DFT results

## Si(111) surface with each topmost Si atom bonded to one H atom, etch step (*Si)Si(OH)3 + H(g) → *Si• + SiH(OH)3(g) (H• breaking the last Si-Si back bond), periodic slab with a lateral area of 1.15 nm²
r2SCAN+rVV10 results
remark: a state is metallic, and so sensitive to the k-mesh
ZPE(TS) − ZPE(adsorbed reactant): 0.12 eV
ZPE(TS) − ZPE(separated reactants): 0.14 eV

## adsorbate-free amorphous Al<sub>2</sub>O<sub>3</sub>, etch step PF3(g) → F (on 1 Al) + PF2 (on 1 O) (PF3 breaking its P-F bond), periodic slab with a lateral area of 1.11 nm²
r2SCAN+rVV10 results
remark: one patch of a glass that a learned potential made
ZPE(TS) − ZPE(adsorbed reactant): -0.01 eV
ZPE(TS) − ZPE(separated reactants): 0.01 eV
ZPE correction to E<sub>ads</sub> (before reaction): 0.03 eV
zero-point energy difference, product minus isolated reactants: 0.04 eV

## SiO<sub>2</sub>(101) (α-cristobalite, 4.9 single silanols/nm²), reaction In-O-H* + AlMe3 → In-O-AlMe2* + CH4 (next cycle's ligand exchange; following O-H* + InMe3 → O-InMe2* + CH4 and then O-InMe2* + H2O → O-InMe(OH)* + CH4 and then O-InMe(OH)* + H2O → O-In(OH)2* + CH4; the grafted In is bonded to one O and one OH of the surface), periodic cell with a 1.63 nm² cross section
r2SCAN+rVV10 results
remark: the starting surface has a lower form
zero-point correction to the activation barrier (from an intermediate): -0.15 eV
zero-point energy of the transition state relative to that of the isolated reactants: -0.02 eV
ZPE correction to E<sub>ads</sub> (before reaction): 0.08 eV
change in zero-point energy from isolated reactants to isolated products: 0.07 eV

## bare (110) facet of InAs, etch step SF4(g) → 2 F (each on 1 In) + SF2 (on 1 As) (SF4 breaking its S-F bond), lateral cell area of 1.57 nm²
r2SCAN+rVV10 results
remark: the saddle may be that of another motion
ZPE(TS) − ZPE(IS), with IS the start of the reaction path: -0.02 eV
zero-point correction to the apparent activation barrier, measured from the separated reactants: -0.02 eV

## a-Si<sub>3</sub>N<sub>4</sub> surface model with 4.3 NH<sub>2</sub> sites and 4.3 NH sites per nm², etch step (*N)3Si(NH2) + HF(g) + NH3(g) → (*N)3SiF + NH3(g) + NH3(g) (HF replacing NH2, with NH3 as the proton's relay), initial coordination shell of the reacting Si: 4 N at 1.73, 1.73, 1.79 and 1.79 Å, scissile bond 1.73 Å, supercell area 1.16 nm²
r2SCAN+rVV10 results
remark: a proton is already shared or passed in the adsorbed state; one patch of a glass that a learned potential made; one site of one small amorphous model; the surface is metastable, as it has a lower form
ZPE(TS) − ZPE(adsorbed reactant): 0.04 eV
E<sub>coads</sub>(with ZPE) − E<sub>coads</sub>(without ZPE) for both molecules before reaction: 0.18 eV

## (010)-oriented β-Ga<sub>2</sub>O<sub>3</sub> with a hydroxylated surface, 5.8 terminal and 5.8 bridge-bonded OH per nm², reaction O-H* + Ga(iPr)3 → O-Ga(iPr)2* + C3H8 (first ligand exchange), 1.37 nm² slab cell
r2SCAN+rVV10 results
zero-point correction to E<sub>a</sub> from the adsorbed state: -0.14 eV
ΔZPE of the transition state relative to the separated reactants: -0.09 eV
ΔZPE_ads before reaction: 0.05 eV
zero-point vibrational energy (ZPVE) correction to the reaction energy between separated reactants and separated products: 0.02 eV